First-principles data

LAK on r²SCAN geometries gives an In atom (bonded to 6 O; 2.67 Å from the defect) at interstitial H (charge -1; as a hydroxyl; nearest metals Ga at 2.6 Å, In at 2.7 Å, In at 2.7 Å, In at 2.8 Å and Ga at 3.0 Å) in amorphous InGaO_x (In/Ga = 2/1) (remark: such values missed their lab check, which had only other elements; a learned potential made the glass; it may ionize in a larger cell; metals trap two of the electrons, and in HSE06 such forms are almost never as stable as charge +1) a quadrupole coupling C_Q of ¹¹⁵In of -191 MHz.
LAK on r²SCAN geometries gives an In atom (bonded to 4 O; to 5 O without the defect; 2.21 Å from the defect) at an O vacancy (charge +2; the missing O was bonded to 1 In, 1 Ga and 1 Zn; nearest metals Ga at 2.1 Å, Zn at 2.1 Å, In at 2.2 Å, Ga at 3.1 Å and Ga at 3.3 Å) in amorphous In-Ga-Zn-O (In:Ga:Zn = 3:2:1) (remark: such values missed their lab check, which had only other elements; a learned potential made the glass; the sign means little, as η is near 1) a quadrupole coupling C_Q of ¹¹⁵In of -179 MHz.
r²SCAN predicts that an In atom (bonded to 5 O; 2.68 Å from the defect) at interstitial H (charge +1; as a hydroxyl; nearest metals Zn at 2.4 Å, Zn at 2.5 Å, In at 2.7 Å, In at 2.7 Å and Zn at 3.0 Å) in amorphous InZnO_x (In/Zn = 1/2) (remark: such values missed their lab check, which had only other elements; a learned potential made the glass) has a quadrupole coupling C_Q of ¹¹⁵In of 134 MHz and a field-gradient asymmetry η of 0.49.
LAK on r²SCAN geometries predicts that an In atom (neighbours O at 2.02, 2.03, 2.18, 2.22 and 2.28 Å; nearest metal In at 3.23 Å; 2.66 Å from the defect) at interstitial H (charge +1; as a hydroxyl; nearest metals Zn at 2.4 Å, In at 2.7 Å, In at 2.7 Å, Zn at 2.9 Å and Zn at 3.0 Å) in amorphous In-Ga-Zn-O (In:Ga:Zn = 2:1:3) (remark: such values missed their lab check, which had only other elements; a learned potential made the glass; the sign means little, as η is near 1) has a quadrupole coupling C_Q of ¹¹⁵In of -232 MHz and a field-gradient asymmetry η of 0.93.
HSE06 on r²SCAN geometries gives an In atom (neighbours O at 2.08, 2.08, 2.09, 2.21 and 2.25 Å; nearest metal In at 3.14 Å; 2.89 Å from the defect) at interstitial H (charge +1; as a hydroxyl; nearest metals Zn at 2.4 Å, In at 2.6 Å, Zn at 2.8 Å, In at 2.9 Å and In at 2.9 Å) in amorphous InZnO_x (In/Zn = 2/1) (remark: such values missed their lab check, which had only other elements; a learned potential made the glass) a quadrupole coupling C_Q of ¹¹⁵In of 325 MHz and a field-gradient asymmetry η of 0.27.
LAK on r²SCAN geometries predicts that an In atom (bonded to 5 O; to 6 O without the defect; 2.47 Å from the defect) at an O vacancy (charge +2; the missing O was bonded to 2 In and 1 Zn; nearest metals Zn at 1.7 Å, In at 2.5 Å, In at 2.6 Å, In at 3.4 Å and In at 3.5 Å) in amorphous In-Ga-Zn oxide (In:Ga:Zn = 10:1:1) (remark: such values missed their lab check, which had only other elements; a learned potential made the glass) has a quadrupole coupling C_Q of ¹¹⁵In of 166 MHz.
r²SCAN predicts that an In atom (bonded to 6 O; 3.80 Å from the defect) at an O vacancy with one H 2.3 Å away (charge -1; as H on metal; the missing O was bonded to 1 In and 2 Zn; the metals nearest to the vacant site are Zn at 1.5 Å, Zn at 1.6 Å, In at 1.8 Å, In at 3.0 Å and In at 3.7 Å) in amorphous InZnO_x (In/Zn = 5/1) (remark: such values missed their lab check, which had only other elements; a learned potential made the glass; it may ionize in a larger cell; metals trap two of the electrons, and in HSE06 such forms are almost never as stable as charge +1; the sign means little, as η is near 1) has a quadrupole coupling C_Q of ¹¹⁵In of -236 MHz and a field-gradient asymmetry η of 0.92.
HSE06 on r²SCAN geometries predicts that an In atom (bonded to 6 O; 3.63 Å from the defect) at interstitial H (charge -1; as H on metal; nearest metals In at 1.9 Å, In at 2.0 Å, Ga at 3.2 Å, Ga at 3.2 Å and In at 3.5 Å) in amorphous InGaO_x (In/Ga = 1/2) (remark: such values missed their lab check, which had only other elements; a learned potential made the glass; usually not the lowest form at this charge; includes a lasting rearrangement of the glass) has a quadrupole coupling C_Q of ¹¹⁵In of -175 MHz.
r²SCAN gives an In atom (bonded to 6 O; 2.86 Å from the defect) at an O vacancy holding two H (charge +2; as one H on metal and a hydroxyl; the missing O was bonded to 2 In and 2 Ga; nearest metals Ga at 2.0 Å, In at 2.3 Å, Ga at 2.3 Å, In at 3.0 Å and In at 3.3 Å) in amorphous InGaO_x (In/Ga = 1/1) (remark: such values missed their lab check, which had only other elements; a learned potential made the glass) a quadrupole coupling C_Q of ¹¹⁵In of 108 MHz and a field-gradient asymmetry η of 0.75.
r²SCAN predicts that an In atom (bonded to 5 O; 3.03 Å from the defect) at an O vacancy holding two H (charge 0; as two H on metals; the missing O was bonded to 2 In and 2 Zn; nearest metals In at 2.1 Å, Zn at 2.3 Å, In at 2.4 Å, Zn at 2.6 Å and Zn at 3.7 Å) in amorphous In-Ga-Zn oxide (In:Ga:Zn = 5:1:3) (remark: such values missed their lab check, which had only other elements; a learned potential made the glass) has a quadrupole coupling C_Q of ¹¹⁵In of 252 MHz and a field-gradient asymmetry η of 0.34.
LAK on r²SCAN geometries predicts that an In atom (bonded to 5 O; to 6 O without the defect; 2.40 Å from the defect) at an O vacancy (charge +2; the missing O was bonded to 4 In; nearest metals In at 2.1 Å, In at 2.2 Å, In at 2.4 Å, In at 2.6 Å and In at 3.5 Å) in amorphous InGaO_x (In/Ga = 3/1) (remark: such values missed their lab check, which had only other elements; a learned potential made the glass; the structure isn't a minimum in HSE06) has a quadrupole coupling C_Q of ¹¹⁵In of -151 MHz.
HSE06 on r²SCAN geometries predicts that an In atom (bonded to 6 O; 3.24 Å from the defect) at interstitial H (charge +1; as a hydroxyl; nearest metals Ga at 2.7 Å, In at 2.7 Å, In at 2.8 Å, In at 2.9 Å and In at 3.0 Å) in amorphous In-Ga-Zn oxide (In:Ga:Zn = 4:1:1) (remark: such values missed their lab check, which had only other elements; a learned potential made the glass; includes a lasting rearrangement of the glass; the sign means little, as η is near 1) has a quadrupole coupling C_Q of ¹¹⁵In of -227 MHz.
r²SCAN gives an In atom (neighbours O at 2.08, 2.13 and 2.26 Å; H at 1.69 Å; nearest metal Ga at 3.37 Å; 1.69 Å from the defect) at an O vacancy with one H 2.7 Å away (charge -1; as H on metal; the missing O was bonded to 2 In and 1 Zn; the metals nearest to the vacant site are Zn at 1.7 Å, In at 1.7 Å, In at 2.3 Å, Zn at 3.2 Å and In at 3.3 Å) in InGaZnO$_4$ in a low-density amorphous state at 5.53 g/cm³ (remark: such values missed their lab check, which had only other elements; a learned potential made the glass; metals trap two of the electrons, and in HSE06 such forms are almost never as stable as charge +1) a quadrupole coupling C_Q of ¹¹⁵In of -594 MHz and a field-gradient asymmetry η of 0.55.
HSE06 on r²SCAN geometries gives an In atom (bonded to 5 O at 2.10 to 2.16 Å) in amorphous In-Ga-Zn oxide (In:Ga:Zn = 2:3:1) (defect-free, quenched sample 6) (remark: such values missed their lab check, which had only other elements; a learned potential made the glass) a quadrupole coupling C_Q of ¹¹⁵In of 122 MHz.
HSE06 on r²SCAN geometries predicts that an In atom (bonded to 5 O at 2.07 to 2.33 Å) in amorphous In-Ga-Zn-O (In:Ga:Zn = 5:1:6) (defect-free, melt-quenched sample 5) (remark: such values missed their lab check, which had only other elements; a learned potential made the glass) has a quadrupole coupling C_Q of ¹¹⁵In of -181 MHz.
HSE06 on r²SCAN geometries gives an In atom (bonded to 6 O; 3.68 Å from the defect) at interstitial H (charge -1; as a hydroxyl; nearest metals Zn at 2.5 Å, In at 2.5 Å, Zn at 2.6 Å, In at 2.7 Å and Zn at 2.7 Å) in amorphous InZnO_x (In/Zn = 1/3) (remark: such values missed their lab check, which had only other elements; a learned potential made the glass; it may ionize in a larger cell; metals trap two of the electrons, and in HSE06 such forms are almost never as stable as charge +1) a quadrupole coupling C_Q of ¹¹⁵In of 139 MHz.